First-principles data

Crystal  Symmetry  System  Method  Remark  Result
β-Ga2O3  C2/m  sulfur-on-oxygen substitution neighboring a hydrogen interstitial defect, on the O site with 3 Ga neighbours at a mean 1.91 Å, net spin 1 μB at charge +2 and 0 μB at charge +1  HSE  one charge is never the lowest (negative U); the pair isn't bound at some charges  configuration coordinate displacement ΔQ for the +2/+1 transition 2.58 amu^½ Å; ΔR_max between charge states +2 and +1 0.21 Å
zinc-blende GaAs  -  platinum-on-gallium substitution, charge 0, spin 3/2, about Td symmetry, nucleus: As with 4 Ga at 2.45 to 2.46 Å, 10.12 Å from the atom with the most spin, mean of 12 alike  HSE  the ground state is unsure; the isotropic part lacks core polarization; in a test radical the isotropic part was over 25% off the all-electron value  principal HFCC A(⁷⁵As), smallest in magnitude 3.04 MHz; intermediate-magnitude principal value of the ⁷⁵As hyperfine tensor 3.05 MHz; ⁷⁵As principal hyperfine coupling constant of largest magnitude 5.16 MHz